Within r²SCAN shifted to the HSE06 gap, CsTlGeO<sub>4</sub> (P2<sub>1</sub>/m) is found to have an optical absorption edge at 1 μm⁻¹ (direct transitions only) of 2.87 eV, a computed absorption threshold measured from the band-gap energy of 0.09 eV, an optical absorption edge at 10 μm⁻¹ (direct transitions only) of 3.95 eV, an α at 589 nm (direct transitions only) of 0.00 per μm and an ideal PCE at 0.5 μm absorber thickness (direct transitions only) of 5.8 %.
Within r²SCAN+rVV10 shifted to the HSE06 gap, Rb<sub>3</sub>KS<sub>2</sub> (P-4m2) is found to have an optical absorption edge at 1 μm⁻¹ (direct transitions only) of 3.42 eV, a computed absorption threshold measured from the band-gap energy of 0.43 eV, an optical absorption edge at 10 μm⁻¹ (direct transitions only) of 3.94 eV, an α at 589 nm (direct transitions only) of 0.00 per μm and an ideal PCE at 0.5 μm absorber thickness (direct transitions only) of 1.4 %.